Simulation summary

- ordered Sn0.5Ge0.25Si0.25O2 [P2/m, monoclinic], point defect Si_Ge[0], supercell size: 48 atoms, reference: pure elements: PET-OMat-S+D3(BJ) (machine-learned potential) E_f -2.52 eV
- SiGe [Pmna], (100) surface, 4.0 Å film, hydrogen-capped: HSE06@PBE calculated minimum direct band gap 2.705 eV
- LaYNb2O8 [C2, monoclinic]: DFT-PBE calculated electronic band gap 3.54 eV
- HfGe3Si4O16 [P1, triclinic]: DFT-r2SCAN (remark: doubtful) hole effective mass (harmonic mean over directions) 6.085 mₑ